## gaseous Sc(NHMe)3⁺, doublet, cation of: tris(methylamido)scandium
ωB97X-D3(BJ) results
shortest Sc-N distance (center to ligand): 1.928 Å
longest Sc-N distance (center to ligand): 2.270 Å
smallest N-Sc-N angle: 108 degrees
largest N-Sc-N angle: 123 degrees